DFT results

Calculations on anatase TiO2 with 1 Y for Ti and 1 F for O in 8 formula units (lowest arrangement found, stress-free, space group P1, the ideal anatase cell's axes a ≤ b) with DFT (PBEsol) (remark: the same calculation in PBEsol on the r2SCAN+rVV10 structure missed its lab check; functionals give different space groups) yield a clamped-ion permittivity ε∞,a of 5.75, a high-frequency relative permittivity ε∞ in the b direction of 6.23 and a clamped-ion dielectric constant in the c direction of 5.65.

Calculations on a Bi dopant on a Zr site (BiZr) in ordered Hf0.5Zr0.5O2 in Cmmm, No. 65 (using elemental reference phases for the atomic chemical potentials) with rev-vdW-DF2 with HSE06 band edges (remark: not checked against measurements) yield a midgap formation energy of 7.40 eV and a lowest-formation-energy charge state at midgap of -1 e.

With transition-state theory on ωB97M-V//r2SCAN+rVV10, we obtain for the reaction HfCp(OMe)3 → Hf(C5H5)(OMe)2* + OMe* (with one of the surface's OH pulled off it and onto the Hf; HfCp(OMe)3 = (cyclopentadienyl)trimethoxohafnium) on hydroxylated monoclinic ZrO2(-111), with 4.5 bridging OH per nm² (1.33 nm² cell, gas at 10 Pa) (remark: r2SCAN+rVV10 missed its lab check on sticking probabilities; includes a rearrangement of the surface; the product can fall back, so it assumes a further step that takes 1 s; the product is barely a minimum; with estimated vibrations) a log10 of the net turnover frequency in s⁻¹ at 150 °C, neglecting competing reactions of -11.6, a log10 of the net turnover frequency in s⁻¹ at 250 °C, neglecting competing reactions of -9.1, a log10 of the net turnover frequency in s⁻¹ at 350 °C, neglecting competing reactions of -7.5 and a log10 of the net turnover frequency in s⁻¹ at 450 °C, neglecting competing reactions of -6.3.

Calculations on the gas-phase abstraction SiHCl3 + H → SiHCl2 + HCl with transition-state theory with Eckart tunneling on ωB97M-V//ωB97X-D3(BJ) yield a log10 of the high-pressure-limit rate constant (cm³ molecule⁻¹ s⁻¹) at 100 °C of -21.8, a log10 of the high-pressure-limit rate constant (cm³ molecule⁻¹ s⁻¹) at 200 °C of -19.4, a log10 of the high-pressure-limit rate constant (cm³ molecule⁻¹ s⁻¹) at 300 °C of -17.8 and a log10 of the high-pressure-limit rate constant (cm³ molecule⁻¹ s⁻¹) at 400 °C of -16.7.

Calculations on an O atom (bonded to 3 In and 1 Zn; 2.64 Å from the defect) at interstitial H (charge -1; as a hydroxyl; nearest metals Ga at 2.3 Å, Zn at 2.4 Å, Zn at 2.5 Å, Ga at 2.6 Å and In at 2.8 Å) in amorphous In-Ga-Zn oxide (In:Ga:Zn = 1:1:2) with r2SCAN meta-GGA (remark: such values missed their lab check; a learned potential made the glass; metals trap two of the electrons, and in HSE06 such forms are almost never as stable as charge +1; includes a lasting rearrangement of the glass) yield an oxygen-17 quadrupolar coupling C_Q of -1.62 MHz and a η (EFG) of 0.82.

With HSE06 (relaxed in HSE06), we obtain for V_O in amorphous In-Ga-Zn-O (In:Ga:Zn = 3:1:2 at. ratio) (site-averaged value) (remark: a learned potential made the glass; probably too shallow; leaves out levels buried in the valence band, so may be too shallow; some of its traps are shallow in r2SCAN, and may ionise in a larger cell) an EKS − E_CBM for the filled defect level, q = 0 of -1.11 eV.

Calculations on a single Cu adatom on Cu(100) with Ge in a quarter of its top layer with transition-state theory on r2SCAN+rVV10 (remark: not checked against measurements; the added element's arrangement is assumed; the prefactor is assumed, and may be tenfold off) yield an atomic exchange rate per path, adatom with surface atom, at 25 °C of 7.2e+06 s⁻¹, an atomic exchange rate per path, adatom with surface atom, at 100 °C of 1e+08 s⁻¹, an atomic exchange rate per path, adatom with surface atom, at 250 °C of 2.1e+09 s⁻¹ and an atomic exchange rate per path, adatom with surface atom, at 400 °C of 1.2e+10 s⁻¹.

Calculations on the isolated neutral Sr–Cd diatomic system (lowest state found, referenced to the free atoms) with scalar-relativistic PBE0 (remark: not checked against measurements) yield an energy relative to the separated atoms at R = 3.5 Å of -0.042 eV.

Calculations on Al(CH3)3Cl* + WOCl3* → Al(CH3)2Cl* + WO(CH3)Cl3* on W(110) with harmonic transition-state theory on r2SCAN+rVV10//rev-vdW-DF2 (remark: the same calculation in rev-vdW-DF2 missed its lab check on barriers; the barrier may be far too high, as the path may not begin at the reactant's lowest pose; only an estimate, as no saddle converged; further bonds break past the saddle) yield a log10 of the site-normalized backward rate constant in s⁻¹ at unit coverages, 300 °C of -8.5.

With RPBE, we obtain for LuOs2 in P6_3/mmc, No. 194 (remark: not checked against measurements) a ħ²ω_p² (Drude, E ∥ a) of 9.88 eV² and a (ħω_p,c)² of 25.8 eV².

With RPBE-D3//r2SCAN+rVV10, we obtain for SiCl4 adsorbed on aminated monoclinic HfO2 (001) with surface densities of 3.8 bridging NH2 and 3.8 bridging OH per nm² (molecularly adsorbed at 0.95 per nm²) (remark: not checked against measurements; the surface is metastable, as it has a lower form) an electronic adsorption energy ΔE_ads, exothermic negative of -0.86 eV.

Calculations on the A-type step on the (111) surface of aluminium in Fm-3m, No. 225 (non-reconstructed (112) vicinal slab, 1 ML step height, 6.6 Å terrace width) with r2SCAN+rVV10 on rescaled PBEsol geometries (remark: this method missed its lab check; not converged with the slab's thickness or the k-mesh) yield a step energy per repeat unit along the edge of 285 meV and a step formation energy β per unit length of 101.3 meV/Å.

Calculations on a P dopant on an O site (PO) in ceria (ceric oxide) in Fm-3m, No. 225 with DD-RSH-CAM (remark: a charge may not be stable; r2SCAN misplaces the host's 4f levels; this method missed its lab check) yield a (−/5+) charge transition level above the VBM of 3.60 eV and a (−/5+) charge transition level below the CBM of 1.54 eV.

With r2SCAN meta-GGA, we obtain for one additional H atom incorporated in an amorphous Ta36Si14N50 matrix (in one cell, at the highest saddle of the easiest endless path, with nearby atoms Si 1.56, Ta 1.81, Ta 1.84 Å away) (remark: a learned potential made the glass) a q_Bader(H) of -0.80 e, an estimated hydrogen partial volume v_H of 5.8 Å3 and a largest single-atom displacement in the host matrix (species: Si) of 0.21 Å.

With r2SCAN+rVV10, we obtain for wurtzite GaN with Zn on 8.33% of the cation sites and Si on 8.33% of the cation sites ((0001) film at +2% biaxial strain, one quasi-random Ga40Zn4Si4N48 cell) (remark: not checked against measurements) an a-axis lattice constant of 3.225 Å and a unit-cell parameter c of 5.106 Å.

Calculations on solid C4H9F3Ge (SMILES [CH3][Ge]([CH3])([CH3])[C](F)(F)F) (molecular crystal, space group P21/m, 2 formula units per primitive cell, hypothetical packing copied from the Si analogue) with rev-vdW-DF2 yield a mass per unit volume of 1.682 g/cc, a unit cell dimension along the unique axis of 9.384 Å and a wavenumber of the lowest-lying optical phonon at the Brillouin zone center of 32 cm-1.

With B2GP-PLYP-D3(BJ)//ωB97X-D3(BJ), we obtain for the dissociative attachment of a free electron to SnFCl3 (gas phase, products SnFCl2⁻ and Cl) (remark: not checked against measurements) a thermochemical reaction threshold ΔE(0 K) of -0.64 eV.

Calculations on benzene adsorbed on α-quartz SiO2(0001) with 9.7 geminal silanols per nm² (molecularly adsorbed at 0.70 per nm²) with r2SCAN+rVV10 yield a total Bader charge summed over the adsorbate atoms, net of nuclear charge of 0.02 e and a shift in the local vacuum level above the surface upon adsorption of -0.06 eV.

Calculations on the gas-phase dissociative ionization e⁻ + HfEtCl2 → HfCl2⁺ + C2H5 + 2 e⁻ with B2GP-PLYP-D3(BJ)//ωB97X-D3(BJ) (remark: not checked against measurements) yield a thermochemical reaction threshold ΔE(0 K) of 10.37 eV.

Calculations on the reaction Al(CO)2* + 3 F* → AlF3(CO)2(g) at the added Al atom (originally bonded to 5 F) on AlF3/α-AlF3(01-12) with one AlF3 unit added (surface unit cell of 1.92 nm²) with ωB97M-V//r2SCAN+rVV10 (remark: not checked against measurements; a state may be metastable) yield an E_des(etch product) of 2.26 eV.

Calculations on an O atom (neighbours Ga at 1.87 Å (which has 5 O), In at 2.09 Å (6 O), In at 2.19 Å (4 O), In at 2.40 Å (6 O); 3.58 Å from the defect) at an O vacancy (charge +1; the missing O was bonded to 2 In and 1 Ga; nearest metals In at 2.0 Å, Ga at 3.1 Å, In at 3.1 Å, Ga at 3.2 Å and Ga at 3.2 Å) in non-crystalline In-Ga oxide of metal composition In:Ga = 1:1 with HSE06 on r2SCAN geometries (remark: not checked against measurements; a learned potential made the glass; this form is never the stable one in HSE06) yield an A_iso(¹⁷O) of -70.2 MHz, a ¹⁷O hyperfine principal value (smallest in magnitude) of -58.2 MHz, an intermediate-magnitude principal component of the oxygen-17 hyperfine interaction of -58.4 MHz and a ¹⁷O hyperfine principal value (largest in magnitude) of -94.1 MHz.

With LAK on r2SCAN geometries, we obtain for a Ga atom (bonded to 4 O; 2.19 Å from the defect) at interstitial H (charge -1; as a hydroxyl; nearest metals Ga at 2.2 Å, Zn at 2.2 Å, Ga at 2.5 Å, Zn at 2.6 Å and In at 3.1 Å) in amorphous In-Ga-Zn-O (In:Ga:Zn = 4:2:3) (remark: such values missed their lab check; a learned potential made the glass; metals trap two of the electrons, and in HSE06 such forms are almost never as stable as charge +1; includes a lasting rearrangement of the glass) a nuclear quadrupole coupling constant C_Q of ⁷¹Ga of 12.6 MHz.

With PBE0-D3(BJ)/SMD//B3LYP-D4, we obtain for the aqueous cleavage of the Si-Si bond of SiH2(OH)-Si(SiH3)(GeH3)2 (a cluster model of SiGe) by HF (3 further explicit waters, etchant at 1 mol/L, associative path) (remark: this method missed its lab check; in ωB97M-V/SMD it lies below a neighboring minimum, so is no barrier from that side) a relative Gibbs energy of the third transition state (hydrogen transfer, 25 °C, separated reactants = 0) of 48.3 kJ/mol.

With rev-vdW-DF2//r2SCAN+rVV10, we obtain for the reaction [C2H3O2]* + Mo(cht)(CO)3 → [C2H3O2]Mo(cht)(CO)2* + CO (Mo(cht)(CO)3 = tricarbonyl(cycloheptatriene)molybdenum) at a full inhibitor layer of acetic acid (bound by AcOH + OH* → C2H3O2* + H2O; 5.4 per nm²), less one molecule per cell, on a-Al2O3 slab with 7.2 surface OH per nm² (1.11 nm² surface unit cell) (remark: not checked against measurements; one patch of a glass that a learned potential made; the reference layer relaxed to a lower form; the slab has a lower form) an energy change of reaction from isolated reactants to adsorbed products of 0.55 eV and a reaction energy from the separated reactants to the separated products of 0.79 eV.